| Crystal | Space group | System | Theory | Remark | Result |
|---|---|---|---|---|---|
| MnC2O6 | R-3 | sheet, 1 layer | MS-B86bl | - | valence band maximum below the vacuum level 7.7 eV |
| D022 tantalum trialuminide | I4/mmm, No. 139 | silver-on-tantalum substitution, on 1 of 9 sublattice sites | r2SCAN-L | - | D(E) averaged from about 0.4 eV below to about 0.4 eV above E$_F$ 0.224 states/eV per atom |
| Ir$_2$Mg$_3$Y$_3$Zn | P31m, No. 157 | neutral zinc interstitial, supercell of 27 atoms | r2SCAN | - | max. displacement of host atoms 0.518 angstrom |
| C$_2$Ta$_2$Ti | C2/c, No. 15 | (110) surface plane, 17.7 Å slab | HSE06 | - | workfunction 3.7 eV |
| Sc5SiSe4 | I4/m | - | PBEsol | - | V/N 20 A^3/atom |
| ClKMoO$_5$P | P4/nmm, No. 129 | (100) surface plane, 9.7 Å slab | LDA | - | electron affinity χ 4.9 eV |
| Hf$_2$MnRh | P4/mmm, No. 123 | (110) surface plane, 6.7 Å slab | PBEsol | - | surface energy σ 2.4 J/m2 |
| Al$_2$BBiO$_6$ | C2, No. 5 | - | PBEsol | - | bulk modulus B$_0$ 92 GPa |
| Al$_2$As$_7$GaIn$_4$ | R3m, No. 160 | neutral arsenic-on-indium antisite (site 2 of 4), 42-atom supercell, referenced to the pure elements | MACE-MPA-0 (machine-learned potential) | - | formation enthalpy 1.4 eV |
| Hf2TeSe7 | Pm | - | HSE06 | - | ΔE$_f$ -0.8 eV atom⁻¹ |
| Al$_4$CoRh$_2$ | P4/mmm, No. 123 | neutral aluminum-on-cobalt antisite, 28-atom supercell, referenced to the pure elements | r2SCAN | - | formation enthalpy 0.9 eV |
| O$_8$TiVW$_2$ | Pmm2, No. 25 | neutral tungsten vacancy (site 2 of 2), supercell of 24 atoms | r2SCAN | doubtful | D(E) averaged from about 0.4 eV below to about 0.4 eV above E$_F$ 0.185 states/eV per atom; electron spin polarization in an energy window around E$_F$ 58.35 %; net spin magnetization integrated over the cell 3.837 Bohr magnetons |
| GaMgNiSr | R3m, No. 160 | neutral gallium-on-nickel antisite, 32-atom supercell, referenced to the pure elements | r2SCAN+rVV10 | - | formation enthalpy -0.4 eV |
| CuInSn | F$\bar{4}$3m, No. 216 | - | HSE06 | - | D(E) averaged from about 0.2 eV below to about 0.2 eV above E$_F$ 0.315 states/eV per atom; average Fermi velocity 13.09 10⁵ m/s |
| Gd$_2$InPd$_2$ | P4/mbm, No. 127 | - | PBEsol+SOC | - | D(E) averaged from about 0.2 eV below to about 0.2 eV above E$_F$ 0.710 states/eV per atom; max. atomic spin moment m$_s$ 6.765 Bohr magnetons; largest orbital moment magnitude on any atom 0.049 Bohr magnetons |
| La$_3$Rh$_8$Sr | R3m, No. 160 | neutral rhodium vacancy (site 4 of 4), supercell of 36 atoms | GAM | - | D(E) averaged from about 0.4 eV below to about 0.4 eV above E$_F$ 0.811 states/eV per atom |